According to DFT (LDA), antipolar o-Hf0.5Zr0.5O2 (Pbca) with 3.12% anion-site N doping compensated by V_O on 1.56% of O sites (coherent with the (001) plane of the polar phase at 0% biaxial strain, in its own most stable orientation, one SQS supercell (Hf16Zr16O61N2)) (remark: not checked against measurements) has a total energy difference with respect to the Pca2_1 ferroelectric film of -11.4 meV per formula unit.
At the DFT-PBEsol level, the band of the bend of OH bonded to Si (mixed with the Si-O stretch of OH bonded to Si; the 2nd highest in wavenumber of 3 such; 2 modes per cell) on SiO2 (amorphous, surface OH: 4.1 nm⁻²) (computational cell 1.5 nm² in area) (remark: such values missed their lab check in r2SCAN+rVV10; one small patch, and a learned potential made the glass) shows an intensity-weighted harmonic frequency ΣI_iω_i/ΣI_i of 983 cm^-1.
According to rev-vdW-DF2, a bilayer of GaSe-type Ga2SSe (Se-Ga-Ga-S from the bottom) on ZrS2 in AbC BaaB stacking (sites lettered from the bottom, anions in capitals, strained to a common lattice) (remark: not checked against measurements) has a theoretical bandgap energy of 0.55 eV.
According to DFT (r2SCAN), an Al atom inserted into amorphous Hf2Si2O5N2 (Fermi level in the centre of the gap) (remark: not checked against measurements; a learned potential made the glass) has a minimum-energy charge state q of 3 e.
According to binary-encounter-Bethe (BEB) theory on G0W0 levels//ωB97X-D3(BJ), gaseous Ti(NMe2)3(SMe) (name: tris(dimethylamido)(methanethiolato)titanium) (remark: not checked against measurements) has an electron-impact ionisation rate coefficient for Maxwellian electrons at kT = 2 eV of 1.8e-15 m³/s, an electron-impact ionisation rate coefficient for Maxwellian electrons at kT = 3 eV of 1.1e-14 m³/s, an electron-impact ionisation rate coefficient for Maxwellian electrons at kT = 5 eV of 6.2e-14 m³/s and an electron-impact ionisation rate coefficient for Maxwellian electrons at kT = 10 eV of 2.9e-13 m³/s.
According to PBEsol on rescaled r2SCAN geometries, O trapped at a vacancy of V in V2AlC (space group P63/mmc) (O next to 3 Al and 1 V) (remark: not checked against measurements) has an interstitial O–vacancy binding energy without zero-point correction (positive = attractive) of 0.38 eV and a zero-point-corrected vacancy binding energy E_bind of interstitial O (ZPE from r2SCAN, positive when binding is favorable) of 0.37 eV.
At the r2SCAN+rVV10 on rev-vdW-DF2 geometries level, an ordered monolayer of the phosphonic acid C4H11O3P (R-PO(OH)2 → RPO3* + H2, R = butyl) on clean Cu(111) (areal density 5.21 nm⁻², 2-molecule supercell) (remark: not checked against measurements; the molecules pull a cation off the surface, and may etch it) shows a monolayer formation energy per molecule from the uncoated substrate and the vapor (negative values favorable) of -1.04 eV.
At the r2SCAN+rVV10 level, a bilayer of GaSe-type Ga2SSe (Se-Ga-Ga-S from the bottom) on GaS with its upper layer shifted 7/12 of the cell's long diagonal from AbbA AbbA stacking (sites lettered from the bottom, anions in capitals, strained to a common lattice, AbbA BccB is at 1/3) (remark: not checked against measurements) shows a relative stacking energy (AbbA BccB set to zero) of 5.47 meV per unit cell, an interlayer gap Δz between the interfacial atomic planes of 3.326 Å and a potential step (top vacuum minus bottom vacuum) of -203.3 mV.